{"formula": "Bi5GaAu4", "sg": "#12", "xc": "r2SCAN+rVV10", "5d-projected electron count per Au site in the occupied bands": 9.6, "centre of gravity of the occupied Au 5d states with respect to the Fermi energy [eV]": -5.00, "4s-projected electron count per Ga site in the occupied bands": 1.5, "centre of gravity of the occupied Ga 4s states with respect to the Fermi energy [eV]": -6.44, "4p-projected electron count per Ga site in the occupied bands": 2.2, "centre of gravity of the occupied Ga 4p states with respect to the Fermi energy [eV]": -4.28}
{"formula": "BaAlF5", "sg": "P212121", "xc": "GW (G0W0 from r2SCAN)", "calculated E_g [eV]": 12.50}
{"formula": "Ga2Co3V2", "sg": "#166", "xc": "r²SCAN", "ε_2^inter(0.5 eV)": 22, "ε_2^inter(0.75 eV)": 22, "ε_2^inter(1 eV)": 22, "ε_2^inter(1.25 eV)": 24, "ε_2^inter(1.5 eV)": 22, "ε_2^inter(2 eV)": 27}
{"formula": "bonaccordite (Ni2FeO5B)", "xc": "r2SCAN+U", "3d-projected electron count per Ni site in the occupied bands": 8.2, "VBM-referenced center of mass of the occupied Ni 3d partial DOS [eV]": -2.93, "3d-projected electron count per Fe site in the occupied bands": 5.6, "VBM-referenced center of mass of the occupied Fe 3d partial DOS [eV]": -6.16, "2p-projected electron count per B site in the occupied bands": 1.0, "VBM-referenced center of mass of the occupied B 2p partial DOS [eV]": -5.79}
{"formula": "C40 TaSi2", "sg": "#180", "xc": "r²SCAN", "absorptive part ε_2 of the interband dielectric function averaged from 800 to 2500 nm": 15}
{"formula": "Ca2InRuO6", "sg": "P21/c", "xc": "r²SCAN", "energy above hull (E_hull) [meV atom⁻¹]": 0.0, "cohesive energy of the solid [eV atom⁻¹]": 5.23, "mass density [g/cm3]": 5.36}
{"formula": "Zn3PdSr4", "sg": "#25", "xc": "r²SCAN", "K_0 [GPa]": 28}
{"formula": "Cu3PtPd2", "sg": "#65", "xc": "r²SCAN", "E_form [eV atom⁻¹]": -0.13}